First-principles data

Task: estimate the HSE06 result for a Ga monovacancy (V_Ga) in beta-Ga2O3 in No. 12 (charge -2, spin 1/2, on the Ga site with 4 O at a mean 1.84 Å, about Cs symmetry, nucleus: Ga with 4 O at 1.82 to 1.87 Å, 3.26 Å from the atom with the most spin, mean of 2 alike) (remark: the state is in doubt; the isotropic part lacks core polarization).
Answer: smallest-magnitude principal value of the ⁶⁹Ga hyperfine tensor -2.29 MHz, gallium-69 hyperfine parameter along the principal axis of second-strongest coupling -3.43 MHz and largest-magnitude principal value of the ⁶⁹Ga hyperfine tensor -3.67 MHz

Task: estimate the HSE06 result for antisite Ga on the N sublattice (Ga_N) in wurtzite GaN in No. 186 (charge +1, spin 3/2, about C3v symmetry, nucleus: Ga with 4 N at 1.92 to 1.95 Å, 4.99 Å from the atom with the most spin, mean of 6 alike) (remark: the isotropic part lacks core polarization).
Answer: smallest-magnitude principal value of the ⁶⁹Ga hyperfine tensor 8.87 MHz, gallium-69 hyperfine parameter along the principal axis of second-strongest coupling 9.26 MHz and largest-magnitude principal value of the ⁶⁹Ga hyperfine tensor 12.7 MHz

Q: What does HSE06 give for a P atom occupying a Ga lattice site (P_Ga) in ZB GaAs (charge +1, spin 1/2, about C3v symmetry, nucleus: Ga with 4 As at 2.45 to 2.46 Å, 6.16 Å from the atom with the most spin, mean of 6 alike) (remark: the isotropic part lacks core polarization)?
A: The smallest-magnitude principal value of the ⁶⁹Ga hyperfine tensor is 43.3 MHz, the gallium-69 hyperfine parameter along the principal axis of second-strongest coupling is 43.7 MHz and the largest-magnitude principal value of the ⁶⁹Ga hyperfine tensor is 47.6 MHz.

Task: estimate the HSE06 result for a pair made of a C atom occupying an O lattice site and a Ga atom occupying a Si lattice site (C_O–Ga_Si) in α-quartz SiO2 (charge -1, spin 1, about C1 symmetry, nucleus: Ga with 3 O at 1.81 to 1.82 Å and 1 C at 1.89 Å, part of the defect, 1.89 Å from the atom with the most spin) (remark: the isotropic part lacks core polarization).
Answer: smallest-magnitude principal value of the ⁶⁹Ga hyperfine tensor -82.6 MHz, gallium-69 hyperfine parameter along the principal axis of second-strongest coupling -90.3 MHz and largest-magnitude principal value of the ⁶⁹Ga hyperfine tensor -101 MHz

Task: estimate the HSE06 result for Zn on In's site in InGaZnO4 in P2/m (Ga and Zn ordered in rows, charge 0, spin 1/2, on the In site with 6 O at a mean 2.19 Å, about C2h symmetry, nucleus: Ga with 5 O at 1.87 to 2.17 Å, 3.89 Å from the atom with the most spin, mean of 2 alike) (remark: the isotropic part lacks core polarization).
Answer: smallest-magnitude principal value of the ⁶⁹Ga hyperfine tensor -4.34 MHz, gallium-69 hyperfine parameter along the principal axis of second-strongest coupling -4.54 MHz and largest-magnitude principal value of the ⁶⁹Ga hyperfine tensor -4.76 MHz

Task: estimate the HSE06 result for Ga on Si's site next to Sn on Si's site in diamond cubic Si in Fd-3m (charge 0, spin 1/2, about C3v symmetry, nucleus: Ga with 3 Si at 2.36 to 2.37 Å and 1 Sn at 2.66 Å, part of the defect, 2.66 Å from the atom with the most spin) (remark: probably depends on the cell's size; the isotropic part lacks core polarization).
Answer: smallest-magnitude principal value of the ⁶⁹Ga hyperfine tensor -52.8 MHz, gallium-69 hyperfine parameter along the principal axis of second-strongest coupling -52.8 MHz and largest-magnitude principal value of the ⁶⁹Ga hyperfine tensor 71.1 MHz

Task: estimate the HSE06 result for a P monovacancy (V_P) in cubic GaP (charge -2, spin 1/2, about C2 symmetry, nucleus: Ga with 4 P at 2.37 to 2.39 Å, 4.26 Å from the atom with the most spin, mean of 2 alike) (remark: this charge is never the stable one; the isotropic part lacks core polarization).
Answer: smallest-magnitude principal value of the ⁶⁹Ga hyperfine tensor 172 MHz, gallium-69 hyperfine parameter along the principal axis of second-strongest coupling 174 MHz and largest-magnitude principal value of the ⁶⁹Ga hyperfine tensor 191 MHz